DFT-LDA gives a neutral Pd vacancy defect (next to 4 Se and 2 Sn) in Pd2SnSe3 in P-3 (36-atom simulation cell, with respect to the elemental phases) (remark: doubtful: it includes the strain energy of another functional's geometry) a formation energy of 1.2 eV. DFT (PBEsol) gives a neutral Zn vacancy in Zr2AuZn in I4/mmm (32-atom cell, from the pure elements) a formation energy of 1.9 eV. HSE06 hybrid DFT gives neutral antisite Si on the Al sublattice in LaAl2Si2 in I4/mmm (45-atom simulation cell, with respect to the elemental phases) (remark: doubtful: it includes the strain energy of another functional's geometry) a formation energy of 1.2 eV. DFT (PBEsol) predicts that neutral antisite Ni on the Ag sublattice in NiAgAl2 in P4/mmm (32-atom simulation cell, with respect to the elemental phases) (remark: doubtful) has a formation energy of -0.6 eV. r2SCAN meta-GGA gives a neutral S self-interstitial in RaHfS3 in Amm2 (30-atom simulation cell, with respect to the elemental phases) (remark: doubtful: it includes the strain energy of another functional's geometry) a formation energy of 3.8 eV. r2SCAN meta-GGA predicts that a neutral Zr vacancy defect in a sheet of ZrCl (Zr-rich environment, 36 atoms per supercell) has a formation energy of 2.8 eV. mBEEF predicts that a neutral C vacancy (next to 3 Al and 3 Ta) in Al4Ta2C5 in C2/m (33-atom cell, from the pure elements) (remark: doubtful: it includes the strain energy of another functional's geometry) has a formation energy of 1.1 eV. PET-MAD-S 1.6 (machine-learned potential) gives a neutral Sc vacancy defect in ScRh2NiB in P4/mmm (30-atom simulation cell, with respect to the elemental phases) a formation energy of 4.8 eV. DFT (PBEsol) gives neutral antisite Au on the Ag sublattice in Au3Ag3Al2 in P-62m (24-atom simulation cell, with respect to the elemental phases) a formation energy of 0.0 eV. WC gives a neutral B vacancy (site 1 of 2) in Cd5B3O9Cl in Cm (36-atom cell, from the pure elements) (remark: doubtful: it includes the strain energy of another functional's geometry) a formation energy of 9.5 eV. HSE06 hybrid DFT gives a neutral Pd vacancy defect (site 2 of 5) in HfPd14Ag in P4/mmm (32-atom simulation cell, with respect to the elemental phases) (remark: doubtful: it includes the strain energy of another functional's geometry) a formation energy of 1.2 eV. DFT (PBEsol) gives neutral antisite Se on the Hg sublattice (next to 4 Te) in Hg2ZnSeTe2 in P3m1 (24-atom simulation cell, with respect to the elemental phases) a formation energy of 1.8 eV.